{"formula": "ordered Al₀.₇₅In₀.₂₅", "sg": "Pm3̄m", "xc": "r2SCAN", "remark": "doubtful: it includes the strain energy of another functional's geometry", "ΔE_mix vs. Fm3̄m Al and Fm3̄m In [meV/atom]": 172.5}